r²SCAN with spin–orbit coupling run on PbCa3 (Pm-3m), hole-type charge carriers (remark: The undoped crystal's own electrons and holes change the coefficient by 10 μV/K or more up to 10²⁰ per cm³ at 300 K, up to 10²¹ at 600 K and up to 10²¹ at 900 K, and the second set's often at heavier doping and lower temperature too. Those values, of which some even have their sign reversed, hang on the overlap, and on giving electrons and holes the same relaxation time. r2SCAN can close a real gap. HSE06 gives these bands no gap) finished: thermoelectric power (TEP) at 600 K with doping of 1e+18 per cubic centimetre = -22 uV/K, thermoelectric power (TEP) at 600 K with doping of 1e+19 per cubic centimetre = -22 uV/K, thermoelectric power (TEP) at 600 K with doping of 1e+20 per cubic centimetre = -11 uV/K, thermoelectric power (TEP) at 600 K with doping of 1e+21 per cubic centimetre = 66 uV/K